Formula  System  Method  Remark  Result
neutral Kr atom interacting with a neutral Cd atom in vacuum  interaction energy as a fraction of the bare internuclear repulsion, lowest state identified  scalar-relativistic r2SCAN  not checked against measurements  screening function at r = 0.3 Å 0.125; screening function at r = 0.35 Å 0.0988; screening function at r = 0.4 Å 0.0801; screening function at r = 0.45 Å 0.0634; screening function at r = 0.5 Å 0.0508; screening function at r = 0.6 Å 0.0345
amorphous In-Ga-Zn-O (In:Ga:Zn = 1:4:1)  O vacancy (charge +1; the missing O was bonded to 3 Ga; nearest metals Ga at 1.7 Å, Ga at 2.0 Å, Ga at 2.1 Å, Ga at 2.8 Å and Ga at 3.4 Å)  HSE  not checked against measurements; a learned potential made the glass  E(q) − [E(q+1) + E(q−1)]/2 (positive means charge state q is never stable) 0.19 eV
alpha-Al$_2$O$_3$  gallium–vacancy defect pair ($\mathrm{Ga_{Al}}$–$\mathrm{V_{O}}$), charge +2, atom: Al with 5 O at 1.78 to 1.93 Å, 2.2 Å from the defect  r2SCAN ΔSCF  such values missed their lab check, which had only other elements  ΔBE(Al 2p) vs. defect-free bulk 1.04 eV; initial-state contribution to the Al 2p core-level shift relative to the perfect crystal 1.05 eV; screening contribution to the Al 2p binding-energy shift with respect to the pristine crystal -0.01 eV
gas-phase ion-pair formation e⁻ + Zn(OH)(hfac) → Zn(OH)⁺ + hfac⁻ + e⁻  hfac: hexafluoroacetylacetonato  PBE0-D3(BJ)//ωB97X-D3(BJ)  not checked against measurements  thermochemical reaction threshold ΔE(0 K) 8.92 eV